Computed values

intermetallic ThTl₃ [Pm3̄m, no. 221] was studied in r2SCAN, where its average Bader volume of Th equals 25.7 Å³ and its average Bader volume of Tl equals 28.4 Å³.